At the vdW-DF2 level, MoF6 adsorbed on TiN(111) with a full monolayer of O at the next N lattice sites and 1/3 ML H bonded to the O (associative (non-dissociative) adsorption at 1.08 nm⁻²) (remark: an idealized termination; a bond of the surface opens) shows a shortest bond from adsorbate Mo to surface Ti of 2.61 Å.